Calculated properties

- a free-standing (100) film of 10 cation layers cut from tetragonal (P42/nmc) Hf0.5Zr0.5O2, indexed on a 3.6 × 3.6 × 5.2 Å cell, Hf and Zr in alternate planes, bare: r2SCAN+rVV10 (remark: not checked against measurements; it may have no barrier to the lower form; only metastable; the k-mesh can miss a band edge) electron affinity from the bulk CBM, averaged over both surfaces 2.29 eV
- amorphous SiO₂ surface bearing 4.1 OH per square nanometer, etch step (*O)3SiF + CH2F2(g) → (*O)2SiF2 + *OCH2F (CH2F2 breaking the Si-O back bond), cleavage of the 1.63 Å bond of the Si initially coordinated by F at 1.58 Å and O at 1.60, 1.61 and 1.63 Å, cell area 1.45 nm²: HSE06-D3(BJ)//r2SCAN+rVV10 (remark: one patch of a glass that a learned potential made; one site of one small amorphous model; the reference surface relaxed to a lower form; the surface is metastable, as it has a lower form) calculated E_g of the thin slab before reaction, surface states included 7.35 eV, E_HOMO − E_vac of the slab before reaction -9.27 eV, slab conduction band minimum (CBM) including surface states, relative to vacuum, before reaction -1.92 eV, calculated HOMO–LUMO gap of the thin slab at the transition state, including surface states 3.34 eV, calculated electronic gap of the thin slab model with surface-bound products, counting surface states 7.18 eV
- MgO, Fe at an interstitial site, defect conc. 1E20/cm3, q = +2, 4 unpaired e⁻, excl. free-carrier scattering: PBEsol (partly with r2SCAN force constants) + T-matrix and Boltzmann transport (remark: the same calculation in r2SCAN missed its lab check on dopants that give free carriers; the defect's scattering is probably a little low; leaves out scattering by the defect's spin or reorientation) suppression of the phonon thermal conductivity at room temperature 43 %, 1/κ_defective − 1/κ_pristine at room temperature 14 m K/kW
- hexagonal wurtzite Al₀.₆₇Sc₀.₃₃N(0001) slab between the V-terminated (111) surfaces of two VN electrodes shorted together, interface with P oriented away from the electrode, 8 cation planes in the film, ordered zigzag chains of minority cations, film's in-plane lattice imposed on NaCl-type VN, abrupt monodomain model: r2SCAN+rVV10 (remark: not checked against measurements; an electrode reconstructed) 2D density of N(film)···V(electrode) close contacts 25.3 per nm², closest N(film)···V(electrode) contact 2.13 Å, ⟨d⟩ of N(film)–V(electrode) contacts 2.23 Å, 2D density of Al(film)···V(electrode) close contacts 14.5 per nm², closest Al(film)···V(electrode) contact 2.51 Å, ⟨d⟩ of Al(film)–V(electrode) contacts 2.75 Å
- clean Mo(110) surface, one impact of a neutral 25 eV Ar atom, incident along the normal, on a line that passes 0.87 Å from Mo at the top and 0.84 Å from Mo 2.1 Å below the top, slab at 0 K, at the moment of the greatest force on the projectile: r2SCAN molecular dynamics (remark: one trajectory, not a mean) F_net on the projectile 48.0 eV/Å, distance between the projectile and the nearest Mo atom 1.60 Å, depth of the incident particle beneath the highest host atom (negative when above) -1.19 Å, projectile kinetic energy E_k 7.44 eV
- gas-phase reaction BaCp2 + H2O → BaCp(OH) + CpH: CCSD(T)//PBE0-D3(BJ) (remark: not checked against measurements) ΔH(298 K) of reaction 66.7 kJ mol⁻¹
- a-In–Ga–Zn–O with cation ratio In:Ga:Zn = 2:1:2, Zn atom (bonded to 4 O at 1.90 to 2.12 Å), defect-free, melt-quenched sample 4: r2SCAN meta-GGA (remark: such values missed their lab check; a learned potential made the glass) ⁶⁷Zn quadrupolar coupling constant C_Q 22.0 MHz, electric field gradient asymmetry parameter 0.35
- the aqueous conversion of [BiCl2(OH)(H2O)2] (distorted square pyramidal, singlet) to [BiCl2(OH)(H2O)] (seesaw, singlet), balanced by liquid water: ωB97M-V/SMD//B3LYP-D4 with no outer waters (remark: not checked against measurements) ΔG°(25 °C) -5.5 kJ mol⁻¹
- amorphous In-Zn oxide (In:Zn = 1:5), O atom (neighbours Zn at 1.99 Å (which has 4 O), Zn at 2.06 Å (5 O), In at 2.10 Å (5 O), In at 2.19 Å (4 O); 3.26 Å from the defect) at an O vacancy (charge +1; the missing O was bonded to 2 In and 2 Zn; nearest metals In at 2.0 Å, Zn at 2.1 Å, In at 2.5 Å, Zn at 2.6 Å and Zn at 3.4 Å): LAK on r2SCAN geometries (remark: a learned potential made the glass; it may ionize in a larger cell; this form is never the stable one in HSE06) integrated s spin density within the atom's PAW sphere 0.009 electrons, spin-up minus spin-down p occupancy of the atom's PAW sphere 0.056 electrons
- gaseous As(OEt)⁺, doublet, cation of: ethoxoarsenic: ωB97X-D3(BJ) energy of zero-point vibrations 1.918 eV
- polar orthorhombic Hf₀.₅Zr₀.₅O₂ whose cation sites are 12.5% La and 6.25% Ce, with 3.12% of the O sites vacant to compensate, fully relaxed, single Hf₁₃Zr₁₃La₄Ce₂O₆₂ SQS: r2SCAN+rVV10 (remark: the polar phase is strongly distorted) La effective coordination number 7.1, average length of bonds to La 2.425 Å, Hf effective coordination number 6.6, average length of bonds to Hf 2.136 Å, Zr effective coordination number 6.4, average length of bonds to Zr 2.139 Å
- surface reaction SiHBr_ads → SiH_ads + Br_ads on tetragonal MoSi₂(110) terminated by both Mo and Si atoms: optB88-vdW//rev-vdW-DF2 (remark: not checked against measurements) ΔE_rxn (species adsorbed separately) -0.48 eV
- C49-TiSi₂(021) slab (bulk axes a < c < b) with a layer of Br adatoms on its Si-terminated surface, A = 1.36 nm²: RPBE//rev-vdW-DF2 (remark: not checked against measurements) mean formation energy per adsorbate at 0.7 per nm², against Br₂(g) -1.60 eV, mean formation energy per adsorbate at 3.7 per nm², against Br₂(g) -1.49 eV, mean formation energy per adsorbate at 5.2 per nm², against Br₂(g) -1.48 eV, mean formation energy per adsorbate at 7.4 per nm², against Br₂(g) -1.37 eV
- thermally activated ALD of Ir on the (111) face of iridium by dosing bis(ethene)(cyclopentadienyl)iridium and then H₂O, doses: 10 Pa for 2 s then 100 Pa for 10 s, with 5 s purges: a mean-field microkinetic model on optB88-vdW//rev-vdW-DF2 (worse than guessing on published processes) (remark: this model missed its lab check; the model has no sink for the precursor's carbon, so any that stays limits growth; self-limited growth) net Ir loading per cycle at T = 400 °C 2.3 atoms/nm²
- aqueous conversion of [Ru(C4H5NO4)(H2O)3]⁺ (octahedral, doublet, ligand bound by 1 amine N and 2 carboxyl O) to [Ru(C4H6NO4)(OH)(H2O)3]⁺ (octahedral, doublet, ligand bound by 1 amine N and 1 carboxyl O, protonated at carboxyl O), balanced by liquid water; ligand, in any protonation state: L-aspartate: ωB97M-V/SMD//B3LYP-D4 with no outer waters (remark: not checked against measurements) ΔG°(25 °C) 25.4 kJ mol⁻¹
- N on Si's site with added H near the interface of HfO2/SiO2 on Si0.75Ge0.25(001) strained to Si, distance into Si₀.₇₅Ge₀.₂₅ from interface 1: 2.7 Å (upper (001) face of Si₀.₇₅Ge₀.₂₅, SiO₂ overlayer): r2SCAN meta-GGA (remark: one site in one model; this method missed its lab check) equilibrium Si-H bond length, charge state 0 1.478 Å, harmonic wavenumber of the Si-H stretching vibration for charge state 0 2240 1/cm, anharmonic Si-H stretch wavenumber, charge state 0 2157 1/cm, harmonic Si-D stretching-mode wavenumber in the 0 charge state 1612 1/cm, anharmonic Si-D stretch wavenumber at charge state 0 1569 1/cm